First-principles data

Calculations on an In atom (bonded to 4 O; 2.66 Å from the defect) at interstitial H (charge +1; as a hydroxyl; nearest metals Zn at 2.4 Å, Zn at 2.5 Å, In at 2.7 Å, Ga at 2.7 Å and Zn at 2.8 Å) in InGaZnO4 quenched into the amorphous state at 3 K ps⁻¹ with DFT-r2SCAN (remark: not checked against measurements; a learned potential made the glass; includes a lasting rearrangement of the glass; without the cell's charged background, about 0.2 eV higher per unit of positive charge; with the core hole its sign may differ) yield an initial-state In 1s binding-energy shift (relative to its element's mean in the defect-free film) of 0.47 eV and an initial-state In 1s binding-energy shift (relative to the same atom without the defect) of 0.03 eV.